{"compound": "La4MgAg5", "space_group": "P4/mmm, no. 123", "method": "r²SCAN", "unscreened plasma energy of free electrons [eV]": 4.24, "least unscreened plasma energy over polarisations [eV]": 3.61, "lowest plasmon [eV]": 10.36, "plasmonic quality −ε1/ε2 at 633 nm": 0.49, "sunlight absorbed by an opaque piece [%]": 37, "daylight through a 10 nm film [%]": 33}
{"compound": "Pd6ZnSb2", "space_group": "P-62m, no. 189", "method": "r²SCAN", "unscreened plasma energy of free electrons [eV]": 4.33, "least unscreened plasma energy over polarisations [eV]": 4.22, "plasmonic quality −ε1/ε2 at 633 nm": 0.01, "sunlight absorbed by an opaque piece [%]": 41, "daylight through a 10 nm film [%]": 23, "width of hyperbolic range [eV]": 0.00}
{"compound": "Sr2Ag3Au", "space_group": "Fmmm", "method": "r²SCAN", "unscreened plasma energy of free electrons [eV]": 4.61, "least unscreened plasma energy over polarisations [eV]": 3.99, "lowest plasmon [eV]": 7.87, "plasmonic quality −ε1/ε2 at 633 nm": 0.55, "sunlight absorbed by an opaque piece [%]": 37, "daylight through a 10 nm film [%]": 38}
{"compound": "CaPd5B2", "space_group": "Immm, no. 71", "method": "r²SCAN", "unscreened plasma energy of free electrons [eV]": 4.25, "least unscreened plasma energy over polarisations [eV]": 3.55, "plasmonic quality −ε1/ε2 at 633 nm": 0.18, "sunlight absorbed by an opaque piece [%]": 41, "daylight through a 10 nm film [%]": 22, "width of hyperbolic range [eV]": 0.00}
{"compound": "thulium", "space_group": "R-3m, no. 166", "method": "r²SCAN", "unscreened plasma energy of free electrons [eV]": 2.96, "least unscreened plasma energy over polarisations [eV]": 1.63, "lowest plasmon [eV]": 12.52, "plasmonic quality −ε1/ε2 at 633 nm": 0.08, "sunlight absorbed by an opaque piece [%]": 45, "daylight through a 10 nm film [%]": 26}
{"compound": "BaSr2Cu2", "space_group": "P4/mbm, no. 127", "method": "r²SCAN", "unscreened plasma energy of free electrons [eV]": 2.14, "least unscreened plasma energy over polarisations [eV]": 1.93, "lowest plasmon [eV]": 7.51, "plasmonic quality −ε1/ε2 at 633 nm": 0.48, "sunlight absorbed by an opaque piece [%]": 40, "daylight through a 10 nm film [%]": 40}
{"compound": "Zr2AuZn2", "space_group": "C2/m, no. 12", "method": "r²SCAN", "unscreened plasma energy of free electrons [eV]": 3.12, "least unscreened plasma energy over polarisations [eV]": 2.61, "lowest plasmon [eV]": 14.53, "plasmonic quality −ε1/ε2 at 633 nm": 0.25, "sunlight absorbed by an opaque piece [%]": 41, "daylight through a 10 nm film [%]": 28}
{"compound": "BaAg2BiP", "space_group": "P4/nmm, no. 129", "method": "r2SCAN+rVV10", "unscreened plasma energy of free electrons [eV]": 4.46, "least unscreened plasma energy over polarisations [eV]": 1.05, "lowest plasmon [eV]": 11.86, "sunlight absorbed by an opaque piece [%]": 50, "daylight through a 10 nm film [%]": 39, "width of hyperbolic range [eV]": 0.78}
{"compound": "Sc4RhPt3", "space_group": "P4/mmm, no. 123", "method": "r²SCAN", "unscreened plasma energy of free electrons [eV]": 6.76, "lowest plasmon [eV]": 12.00, "plasmonic quality −ε1/ε2 at 633 nm": 1.0, "sunlight absorbed by an opaque piece [%]": 35, "daylight through a 10 nm film [%]": 57, "width of hyperbolic range [eV]": 0.00}
{"compound": "LaYNi2Ga2", "space_group": "P-3m1, no. 164", "method": "r²SCAN", "unscreened plasma energy of free electrons [eV]": 4.18, "least unscreened plasma energy over polarisations [eV]": 3.33, "lowest plasmon [eV]": 13.50, "plasmonic quality −ε1/ε2 at 633 nm": 0.45, "sunlight absorbed by an opaque piece [%]": 39, "daylight through a 10 nm film [%]": 36}
{"compound": "MgAg4Bi", "space_group": "F-43m", "method": "r²SCAN", "unscreened plasma energy of free electrons [eV]": 5.55, "lowest plasmon [eV]": 9.87, "plasmonic quality −ε1/ε2 at 633 nm": 0.33, "sunlight absorbed by an opaque piece [%]": 35, "daylight through a 10 nm film [%]": 20, "mean interband ε2 from 800 to 2500 nm": 30}
{"compound": "SrCa2Cu2Si2", "space_group": "R-3m", "method": "r²SCAN", "unscreened plasma energy of free electrons [eV]": 2.67, "least unscreened plasma energy over polarisations [eV]": 1.63, "lowest plasmon [eV]": 12.47, "sunlight absorbed by an opaque piece [%]": 54, "daylight through a 10 nm film [%]": 21, "width of hyperbolic range [eV]": 0.00}
{"compound": "BaAg2Ge2", "space_group": "I4/mmm", "method": "r²SCAN", "unscreened plasma energy of free electrons [eV]": 5.16, "least unscreened plasma energy over polarisations [eV]": 4.63, "lowest plasmon [eV]": 11.38, "sunlight absorbed by an opaque piece [%]": 48, "daylight through a 10 nm film [%]": 37, "width of hyperbolic range [eV]": 0.00}
{"compound": "CrGa2", "space_group": "P4/mmm, no. 123", "method": "r²SCAN", "unscreened plasma energy of free electrons [eV]": 3.28, "least unscreened plasma energy over polarisations [eV]": 2.71, "lowest plasmon [eV]": 15.01, "sunlight absorbed by an opaque piece [%]": 53, "daylight through a 10 nm film [%]": 18, "width of hyperbolic range [eV]": 0.03}
{"compound": "BaCuIn", "space_group": "Pnma, no. 62", "method": "r²SCAN", "unscreened plasma energy of free electrons [eV]": 1.94, "least unscreened plasma energy over polarisations [eV]": 1.88, "lowest plasmon [eV]": 10.25, "plasmonic quality −ε1/ε2 at 633 nm": 0.11, "sunlight absorbed by an opaque piece [%]": 42, "daylight through a 10 nm film [%]": 25}
{"compound": "PdInTe", "space_group": "F-43m, no. 216", "method": "r²SCAN", "unscreened plasma energy of free electrons [eV]": 4.67, "lowest plasmon [eV]": 1.06, "width of clear window above plasmon [eV]": 0.00, "sunlight absorbed by an opaque piece [%]": 52, "daylight through a 10 nm film [%]": 17, "mean interband ε2 from 800 to 2500 nm": 2.2}